{"compound": "Na3Ba2EuBiSb2", "space_group": "Amm2, No. 38", "method": "r²SCAN+rVV10", "formation energy [eV per atom]": -1.00}
{"compound": "LaMnO4", "space_group": "P21/c, No. 14", "method": "r²SCAN+U", "bulk modulus [GPa]": 105}
{"compound": "Cs2InW3O12", "space_group": "R-3m", "method": "HSE06", "sizes of the largest moments within atomic spheres (O) [μB]": 0.11}
{"compound": "monoclinic gadolinium tungstate", "method": "r2SCAN", "elastic constant (C44) [GPa]": 35.3, "elastic constant (C55) [GPa]": 28.0, "elastic constant (C66) [GPa]": 43.9, "elastic constant (C15) [GPa]": -3.3, "elastic constant (C25) [GPa]": -6.6, "elastic constant (C35) [GPa]": 11.7}